the O-site Cl dopant in amorphous InGaZnO (In/Ga/Zn = 1/1/4) was studied in DD-PBE0 (remark: a learned potential made the glass; not checked against measurements; some of its traps are shallow in r2SCAN, and may ionise in a larger cell), where its site-to-site variation (standard deviation) of the +1/-1 defect level equals 0.26 eV.
Within DD-PBE0, oxygen vacancy containing a single hydrogen atom, amorphous InGaZnO4, 3 K/ps cooling (remark: a learned potential made the glass; not checked against measurements; leaves out sites that trap nothing; some of its traps are shallow in r2SCAN, and may ionise in a larger cell) is found to have a site-to-site variation (standard deviation) of the +1/-1 defect level of 0.27 eV and a site-to-site variation (standard deviation) of the +1/-1 level, after any energetically favourable hop at each charge of 0.21 eV.
Within HSE06, the O-site N dopant in amorphous InGaZnO (In/Ga/Zn = 3/1/1) (remark: a learned potential made the glass; not checked against measurements, and a related check on crystals missed; a single hole may be bound too weakly) is found to have a site-to-site variation (standard deviation) of the +1/0 defect level of 0.31 eV, a site-to-site variation (standard deviation) of the 0/-1 defect level of 0.40 eV, a standard deviation of ε(+1/0) − E_VBM across sites of 0.28 eV and a standard deviation of ε(0/-1) − E_VBM across sites of 0.38 eV.
Within DD-PBE0, an O vacancy holding two H in amorphous In-Ga-Zn oxide (In:Ga:Zn = 2:1:3) (remark: a learned potential made the glass; not checked against measurements) is found to have a site-to-site variation (standard deviation) of the +2/0 defect level of 0.18 eV and a site-to-site variation (standard deviation) of the +2/0 level, after any energetically favourable hop at each charge of 0.20 eV.
Within r2SCAN, oxygen vacancy (V_O) in amorphous indium gallium oxide with In:Ga = 1:1 (remark: a learned potential made the glass; not checked against measurements; the RPA puts such levels lower in energy; some of its traps are shallow in r2SCAN, and may ionise in a larger cell) is found to have a site-to-site variation (standard deviation) of the +2/0 defect level of 0.42 eV, a site-to-site variation (standard deviation) of the +2/0 level, after any energetically favourable hop at each charge of 0.39 eV and a standard deviation over sites of the +2/0 transition level, both charges at one site of 0.35 eV.
Within DD-PBE0, the O-site Cl dopant in amorphous InGaZnO (In/Ga/Zn = 10/1/1) (remark: a learned potential made the glass; not checked against measurements; some sites trap no further electrons; some of its traps are shallow in r2SCAN, and may ionise in a larger cell) is found to have a site-to-site variation (standard deviation) of the +1/-1 defect level of 0.46 eV.
Within HISS, an O vacancy occupied by two H in amorphous Ga-Zn oxide with Ga:Zn = 1:1 (remark: a learned potential made the glass; not checked against measurements) is found to have a site-to-site variation (standard deviation) of the +2/0 defect level of 0.31 eV and a site-to-site variation (standard deviation) of the +2/0 level, after any energetically favourable hop at each charge of 0.22 eV.
Within DD-PBE0, amorphous indium zinc oxide (1:5 In:Zn) with one O replaced by N (remark: a learned potential made the glass; not checked against measurements, and a related check on crystals missed) is found to have a site-to-site variation (standard deviation) of the +1/-1 defect level of 0.20 eV and a standard deviation of ε(+1/-1) − E_VBM across sites of 0.22 eV.
Within DD-PBE0, the O-site F dopant in amorphous InGaZnO (In/Ga/Zn = 3/1/2) (remark: a learned potential made the glass; not checked against measurements; some sites trap no further electrons; some of its traps are shallow in r2SCAN, and may ionise in a larger cell) is found to have a site-to-site variation (standard deviation) of the +1/-1 defect level of 0.33 eV.
interstitial H in amorphous Ga-Zn oxide (Ga:Zn = 5:1) was studied in HISS (remark: a learned potential made the glass; not checked against measurements; some of its traps are shallow in r2SCAN, and may ionise in a larger cell), where its site-to-site variation (standard deviation) of the +1/-1 defect level equals 0.17 eV and its site-to-site variation (standard deviation) of the +1/-1 level, after any energetically favourable hop at each charge equals 0.18 eV.
Within r2SCAN, F on O's site in amorphous In-Ga-Zn oxide (In:Ga:Zn = 1:4:1) (remark: a learned potential made the glass; not checked against measurements; some of its traps are shallow in r2SCAN, and may ionise in a larger cell) is found to have a site-to-site variation (standard deviation) of the +1/-1 defect level of 0.23 eV.
amorphous indium zinc oxide (1:3 In:Zn) with one O replaced by F was studied in DD-PBE0 (remark: a learned potential made the glass; not checked against measurements; some sites trap no further electrons; some of its traps are shallow in r2SCAN, and may ionise in a larger cell), where its site-to-site variation (standard deviation) of the +1/-1 defect level equals 0.49 eV.